RPBE on rescaled r²SCAN geometries gives (111) cleavage with P replacing Rh atoms at the fracture plane in Rh (rhodium metal) (space group #225) (Γ_P = 4.0 nm⁻² (1 per 4 primitive 2D cells), cell charge q = 0, cleaved between atomic planes spaced by 2.19 Å) (remark: not checked against measurements) a change in rigid work of separation per P atom relative to the pure crystal of -0.95 eV, a rigid-block cohesive strength estimated at the separation of maximum traction in r2SCAN of 25.5 GPa and a peak traction change Δσ_max/σ_max,0 relative to the pure crystal (estimated at the r²SCAN peak opening) of -14.3 %.
HSE06 (partly with r²SCAN force constants) + T-matrix gives V_Si in 4H-silicon carbide (polytype 4H, h site of the Si sublattice, defect charge +2) (remark: not checked against measurements; the defect's scattering is probably a little low; a charged defect's resonance can depend on the cell's size; the change in the bonds probably reaches beyond the atoms calculated; from a small supercell, whose images affect the defect strongly; a lower structure may have been missed; this charge state may not be the stable one) a lowest frequency of resonant phonon scattering, identified from phase shifts, sharp or broad of 7.6 THz.
r²SCAN+rVV10 gives the etch step (*Ge)2(*GeH)Ge(SH) + H2O(g) + H2O(g) → (*Ge)2(*GeH)Ge(OH) + H2O(g) + H2S(g) (H2O replacing SH, with a second H2O as the proton's relay) on SH,H-co-terminated Ge(100)-(2×1), one SH and one H per dimer, with same-side placement of every SH in the row (initial-state site: d(Ge–S) = 2.26 Å, d(Ge–Ge) = 2.45, 2.46, 2.50 Å, cell area 1.28 nm²) a zero-point correction to the activation barrier from the adsorbed state of -0.13 eV, a ZPE correction to the transition-state energy (vs. separated reactants) of 0.06 eV, a zero-point correction to the joint adsorption energy of both molecules before they react of 0.19 eV and a zero-point energy correction to the reaction energy, from separated reactants to separated products of -0.06 eV.
r2SCAN predicts that an O atom (bonded to 1 Ga and 2 Zn; 3.89 Å from the defect) at interstitial H (charge -1; as a hydroxyl; nearest metals Zn at 2.5 Å, Ga at 2.5 Å, Zn at 2.6 Å, Ga at 2.7 Å and Zn at 2.8 Å) in amorphous InGaZnO_x (In/Ga/Zn molar ratio 1/1/2) (remark: such values missed their lab check; a learned potential made the glass; metals trap two of the electrons, and in HSE06 such forms are almost never as stable as charge +1; includes a lasting rearrangement of the glass) has a NQCC C_Q for ¹⁷O of 4.24 MHz and a quadrupole asymmetry parameter η of 0.84.
r²SCAN+rVV10 gives the reaction O-H* + Ta(NMe2)5 → O-Ta(NMe2)4* + HNMe2 (first ligand exchange) on monoclinic HfO2(001) with a bridging hydroxyl coverage of 7.6 OH/nm² (1.06 nm² slab cell) a product-state bond length of the newly formed Ta–O bond of 2.14 Å.
r²SCAN on HSE06 geometries gives the complex formed by Y replacing Al and Y replacing Al in alpha-aluminum oxide (charge +2, spin 1, about C1 symmetry, nucleus: Y with 9 O at 2.04 to 2.91 Å, part of the defect, 6.14 Å from the atom with the most spin) (remark: the isotropic part lacks core polarization) a ⁸⁹Y Fermi contact coupling a_iso of 2.17 MHz and an anisotropic ⁸⁹Y hyperfine parameter b (A∥ = a + 2b) of -0.60 MHz.
rev-vdW-DF2 gives H loss from SiH4* to give SiH3* and H* on the Si-terminated (112) facet of tetragonal-phase MoSi2 already carrying 6.5 I adatoms per nm² (simulation cell of 1.24 nm² in the surface plane) (remark: this method missed its lab check on clean surfaces' barriers; the surface itself rearranges; the layer has a lower arrangement that the search missed) a transition-state energy relative to the adsorbed reactant of 1.20 eV.
r2SCAN predicts that volume diffusion of cobalt in ruthenium (remark: this method missed its lab check) has an energy difference between substitutional Co and the most stable state of Co there of 0.00 eV and a relative energy of the substitutional Co–vacancy pair on Ru sites, referenced to the most stable Co state there of 2.76 eV.
rev-vdW-DF2 gives conversion of the ring species cyclo[C(O)CH2CH2CHCHCH2CH2CH]* to cyclo[C(O)CH2CH2CCHCH2CH2CH]* with release of H* onto Pt(111) (remark: not checked against measurements) a ΔE_rxn (species adsorbed separately) of -0.03 eV.
r²SCAN-D4/SMD//B3LYP-D4 predicts that the aqueous cleavage of the Si-C bond of Si(OH)2-CH2 in the ring Si(OH)2CH2(SiH2CH2) (a cluster model of SiC or SiCO) by F⁻ (3 additional explicit H₂O, etchant at 1 mol L⁻¹, associative reaction path) (remark: this method missed its lab check) has a ΔG(separated reactants → reactant complex) at 25 °C of 8.7 kJ mol⁻¹, an activation free energy from the separated reactants to the first transition state (Si–F bond formation) at 25 °C of 47.2 kJ mol⁻¹, a G(adduct intermediate) − G(separated reactants) at 25 °C of 37.7 kJ mol⁻¹, a ΔG_TS2 relative to the free reactants (Si-C breaking with H transfer, T = 25 °C) of 63.2 kJ mol⁻¹ and a ΔG(separated reactants → product complex) at 25 °C of -140.9 kJ mol⁻¹.
r²SCAN-D4//ωB97X-D3(BJ) gives the gas-phase ion-pair formation e⁻ + NbF5(NCMe) → NbF5⁻ + MeCN⁺ + e⁻ (NCMe: acetonitrile) (remark: not checked against measurements) a thermochemical onset at 0 K of 10.98 eV.
harmonic transition-state theory on RPBE//rev-vdW-DF2 predicts that dissociation of adsorbed SiH2CH3 into adsorbed CH3 and SiH2 on Si/Ti-terminated C54-TiSi2(131) (axis setting a < b < c) (remark: the saddle has no imaginary mode on a rigid slab) has a base-10 logarithm of the forward reaction rate constant in s⁻¹ at 200 °C of 6.6, a base-10 logarithm of the forward reaction rate constant in s⁻¹ at 300 °C of 7.7, a base-10 logarithm of the forward reaction rate constant in s⁻¹ at 400 °C of 8.4 and a log10 of the reverse reaction rate per site in s⁻¹ at unit coverages and 300 °C of 10.1.
r²SCAN+rVV10 gives F_1 on clean GaAs(110) (remark: not checked against measurements) an energy of adsorption from the free atom (negative for stable adsorption) of -3.778 eV.
harmonic transition-state theory on optB88-vdW//rev-vdW-DF2 gives the step Al(CH3CH(CH2)CH3)2(EtCp)* ⟶ Al(CH3CH(CH2)CH3)2* + (EtCp)* over Al-terminated RuAl(100) (remark: the same calculation in rev-vdW-DF2 missed its lab check on barriers; an adsorbate's ring lies on the surface, and has nearly left its metal; no saddle, and the path may rise further) a base-10 logarithm of the forward reaction rate constant in s⁻¹ at 200 °C of 11.6, a base-10 logarithm of the forward reaction rate constant in s⁻¹ at 300 °C of 11.7 and a base-10 logarithm of the forward reaction rate constant in s⁻¹ at 400 °C of 11.7.
rev-vdW-DF2 on r²SCAN+rVV10 geometries predicts that one H2O molecule in borosilicate glass with four B to 15 Si (modelled as Si30B8O72) (at one cell's bottleneck, in a ring of 8 Si, 2 B and 10 O atoms, centred 2.21 Å from the nearest atom of the undisturbed glass, closest contact H to O 1.86 Å) (remark: not checked against measurements; the glass is a bond-switching model; a lower path may be missing) has an overall permeation barrier along the optimal minimum-energy path (MEP) through the glass, referenced to the isolated gas species of 0.59 eV and an energy barrier for diffusion along the easiest path through the glass (highest point minus lowest-energy site) of 1.10 eV.
r²SCAN+rVV10 gives one P atom on suspended 1H-WSe2 monolayer with a closest-spaced top–bottom pair of Se vacancies (remark: r2SCAN+rVV10 missed the one such barrier measured; bonds of the sheet break open) a ΔE from the free atom to the saddle point for through-sheet diffusion of -3.37 eV and a relative energy of the penetration transition state, pristine-sheet adatom reference of -2.99 eV.
optB86b-vdW on r²SCAN geometries gives Au diffusing by the vacancy mechanism in TiSi (titanium monosilicide) (space group #62) (on the Ti site, paired with a V_Ti, axes b < c < a, rich limits from the pure elements or spontaneous vacancy formation, competing phases ignored) (remark: the same calculation in r2SCAN missed its lab check; diffusion in real samples may be far faster) a diffusion activation energy at the equilibrium vacancy concentration under Ti-rich conditions of 5.97 eV and a diffusion activation energy at the equilibrium vacancy concentration under Si-rich conditions of 4.42 eV.
r²SCAN+rVV10 predicts that tetragonal SrTiO3(001) (SrO termination), clean at the outset, carrying 0.8 adsorbed HBr per nm² (lateral cell area of 1.21 nm²) has a number of severed backbonds in the slab cell of 0.
PBEsol gives the band of the bend of OH bonded to three La (the lower in wavenumber of 2 such; 5 modes per cell) at the reacting site after the step O-H* + MoO2Cl2 → O-MoO2Cl* + HCl on hydroxylated hexagonal La2O3(0001), with 10.0 OH per nm² (1.2 nm² cell) (remark: not checked against measurements; one of several forms of this termination; the product may have lower forms) an infrared intensity per cell for polarization perpendicular to the surface of 5.2 km/mol.
HSE06 predicts that Au replacing Al in ordered AlSb0.5As0.5 (space group #115) (alloy with an ordered atomic arrangement) has a zero-phonon transition energy for hole capture by the q = -1 defect of 0.71 eV, a relaxation energy for hole capture in charge state -1 of 0.12 eV, a mean phonon energy of the q → q + 1 hole-capture transition with q = -1 of 34 meV, a lower limit of the Huang-Rhys parameter for hole capture at q = -1 of 3.7, a classical hole capture barrier (q = -1) of 0.69 eV and an emission peak energy for radiative hole capture in charge state -1 of 0.59 eV.
DD-r²SCAN predicts that the complex formed by Al replacing Ga and an O vacancy defect in beta-gallium(III) oxide (Ga site with 6 O neighbours at a mean 2.00 Å and O site with 3 Ga neighbours at a mean 1.87 Å, magnetic moment 1 μ_B at q = +1 and 0 μ_B at q = 0, metastable configuration at q = +1) (remark: one charge is never the lowest (negative U); the pair isn't bound at some charges; the host also self-traps holes; such values missed their lab check) has a 0 K emission peak width (FWHM) for capture of a VBM hole by the 0 charge state of 0.53 eV.
r2SCAN predicts that V_N defect in the interface region of SiO2 on GaN(1-100) (0.5 Å into the GaN from interface 1, at a site bonded to 3 Ga + 1 Si, Fermi level at the VBM of GaN, against N2 molecules) (remark: one site in one model; includes a wider rearrangement of the stack; the carrier is trapped on other atoms nearby; not checked against measurements) has a ΔEf, charge state 0 of 3.94 eV.
r2SCAN gives Ge on Se's site in MgZn3Se4 (space group P-43m) (an ordered alloy) (remark: a lower state may be missing; the spin is unsure) a number of unpaired electrons (q = +4) of 0.0.
HSE06 gives Ru on Ti's site in rutile TiO2 (space group P42/mnm) (charge +1, spin 3/2, about D2h symmetry, nucleus: Ti with 6 O at 1.93 to 2.02 Å, 3.59 Å from the atom with the most spin, mean of 4 alike) a spin density integrated over the atom's Voronoi cell of 0.005 electrons, a s contribution to the site's PAW-sphere spin magnetisation of 0.001 electrons, an atomic p spin population ρp (PAW sphere) of 0.001 electrons and an integrated d spin density inside the atomic PAW sphere of 0.004 electrons.
r2SCAN gives a F interstitial defect in Ti5Si3 (pentatitanium trisilicide) (space group #193) (ground-state configuration, F adjacent to 6 Ti) (remark: rough, from a coarse k-mesh) a defect relaxation volume of 1.1 Å³.
r²SCAN+rVV10//rev-vdW-DF2 predicts that the reaction 4 [Al(N(CH3)2)3]2(g) + TaBr5(g) → Al3Ta(s) + 5 Al(N(CH3)2)2Br(g) + 7 HN(CH3)2(g) + 7 CH3NCH2(g) (remark: this method missed its lab check, putting depositions too far uphill) has a ΔE_rxn (electronic) of 17.76 eV, a reaction Gibbs energy at 200 °C with all gaseous species at partial pressures of 1 bar of 4.96 eV, a reaction Gibbs energy at 300 °C with all gaseous species at partial pressures of 1 bar of 2.49 eV and a reaction Gibbs energy at 400 °C with all gaseous species at partial pressures of 1 bar of 0.03 eV.
HSE06 at r²SCAN's lattice predicts that O replacing P in 3C-gallium phosphide (charge 0, C3v symmetry, local vibrational mode: the only one, 2-fold degenerate) (remark: may lie within the host's longitudinal optical band) has a harmonic mode frequency ω (64-site supercell, Brillouin zone sampled at one point) of 400 cm^-1.
r²SCAN ΔSCF on r²SCAN+rVV10 geometries predicts that a Si atom (in Cl4Si2; bonded to 2 Cl and Si, and to N of the surface; one of 2 alike) of reacted Si2Cl6 (split into Cl4Si2 (on Ga and N) and 2 × Cl (on Ga)) on GaN(10-10) (clean surface) (at a coverage of 1.01/nm²) (remark: not checked against measurements; other products may be lower) has a Si 2p3/2 core-level shift with respect to Si bound to 3 Cl and another Si in gaseous Si2Cl6 of -1.70 eV, an initial-state Si 2p3/2 binding energy shift with respect to Si bound to 3 Cl and another Si in gaseous Si2Cl6 of -0.27 eV and a ΔBE_final-state(Si 2p3/2) vs. Si bonded to 3 Cl and Si in Si2Cl6(g) of -1.43 eV.
RPBE//r²SCAN+rVV10 gives the reaction AsH3(g) → AsH2* + H* (dissociative adsorption; AsH2 goes to the Ge atom and H to the P atom) at the two atoms of one dimer (bare Ge and bare P) on unpassivated, adsorbate-free Ge(001) surface, 2×1 (2.56 nm² slab cell) (remark: not checked against measurements) a reaction energy relative to the separated reactants of -0.96 eV.
PBEsol predicts that a N adatom on Mo(100) has a nearest Mo neighbor distance at the minimum-energy binding site of 2.12 Å, a perpendicular height over the clean surface's highest atom, in the most favorable site of 0.58 Å, a net atomic charge from Bader analysis at the most stable site of -1.35 e and an adatom local spin magnetic moment, magnitude, by Hirshfeld analysis at the energetically most favorable site of 0.00 Bohr magnetons.
r²SCAN+rVV10 gives rearranged bare monoclinic ZrO2(001) after adsorption of 0.9 HF/nm² (lateral cell area of 1.07 nm²) (remark: from a provisional projection) a mean ICOHP for F-Zr pairs where the added F binds to 2 Zr of -2.93 eV and an average F–Zr ICOBI of added F atoms coordinated to 2 Zr of 0.34.
a collision-limit estimate on r²SCAN-D4//PBE0-D3(BJ) predicts that the gas-phase reaction MgCpMe → MgCp + Me (remark: not checked against measurements) has a maximum possible log10 k∞ at 200 °C, k∞ in s⁻¹ of -9.9, a maximum possible log10 k∞ at 300 °C, k∞ in s⁻¹ of -5.2 and a maximum possible log10 k∞ at 400 °C, k∞ in s⁻¹ of -1.8.